With r2SCAN+rVV10, we obtain for the band of the O-H stretch of hydrogen-bonded OH bonded to Si (one mode per cell) at the reacting site before the step O-H* + O-Hf(NEtMe)3* → (O)2Hf(NEtMe)2* + HNEtMe (earlier: Hf(NEtMe)4 binds at O-H and loses NEtMe as HNEtMe) on SiO₂ (amorphous, surface OH: 4.1 nm⁻²) (lateral cell size 1.5 nm²) (remark: not checked against measurements; one small patch, and a learned potential made the glass) an IR intensity per cell with the field normal to the surface of 460 km/mol.

Calculations on the band of the Si-H stretch of SiH bonded to three Si (one mode per cell) at the reacting site after the step GeH4(g) → GeH3* + H* (at the two atoms of one dimer (bare Si and bare Si)) on clean Si(001)-2×1 (2.4 nm² cell) with PBEsol (remark: not checked against measurements; the product may have lower forms) yield an IR intensity per cell with the field normal to the surface of 4.4 km/mol.